Simulation summary

| crystal | space group | case | functional | remark | heat of formation [eV/atom] |
|---|---|---|---|---|---|
| ordered Mo₀.₅W₀.₅Pt₂ | Pmmn, No. 59 | 2 + 2 superlattice | r2SCAN meta-GGA | - | -0.37 |
| HfZrTeSe | Pm, No. 6 | 2 + 2 superlattice | r2SCAN meta-GGA | - | -1.07 |
| ScTaIr₂Sb₂ | Pmn2₁, No. 31 | - | DFT (PBEsol) | - | -0.77 |
| perovskite-type RbNbO3 | Amm2 | - | DFT (PBEsol) | - | -2.58 |
| ordered NbAl₀.₅Ga₀.₅ | P2/c, No. 13 | 2 + 2 superlattice | GAM | doubtful: it includes the strain energy of another functional's geometry | -0.34 |
| SrPtSnSiGe | P4mm | 1 + 1 superlattice | revTPSS | doubtful: it includes the strain energy of another functional's geometry | -0.66 |
| magnesium thioaluminate | I4̄, No. 82 | - | HSE06 hybrid DFT | - | -1.32 |
| Ag₂Au | P3̄m1, No. 164 | - | PET-MAD-S 1.6 (machine-learned potential) | - | -0.04 |